DFT results

r²SCAN run on Ta2AlC (space group P63/mmc), Be on C's site finished: magnetic moment of Be = 0 μB, relaxation volume = 5.0 Å³, shortest Be-Ta distance = 2.24 Å